DFT results

Crystal	Space group	System	Functional	Remark	Oxygen-17 hyperfine interaction tensor eigenvalue closest to zero [MHz]	¹⁷O principal hyperfine coupling constant (middle by magnitude) [MHz]	Largest-magnitude principal value of the ¹⁷O hyperfine tensor [MHz]	Core-polarisation term of the isotropic ¹⁷O HFCC [MHz]
monoclinic HfO$_{2}$	P2$_{1}$/c	Co interstitial defect (Co$_{\mathrm{i}}$), charge +3, spin 1, about Ci symmetry, nucleus: O with 1 Co at 1.84 Å and 3 Hf at 2.19 to 2.28 Å, 1.84 Å from the atom with the most spin, mean of 2 alike	DFT-HSE06	-	-2.56	4.06	-9.32	-0.86
quartz (SiO$_{2}$)	P3$_{2}$21	H-N pair (H$_{\mathrm{i}}$–N$_{\mathrm{O}}$), charge +1, spin 1/2, about C1 symmetry, nucleus: O with 2 Si at 1.59 to 1.63 Å, 2.62 Å from the atom with the most spin	DFT-HSE06	-	-1.91	-2.18	-14.8	3.14
alpha-Al2O3	R-3c	interstitial H, charge 0, spin 1/2, about S6 symmetry, nucleus: O with 4 Al at 1.86 to 1.98 Å and 1 H at 2.03 Å, 2.03 Å from the atom with the most spin, mean of 6 alike	DFT-HSE06	this charge is never the stable one	-30.1	-30.2	-58.5	6.96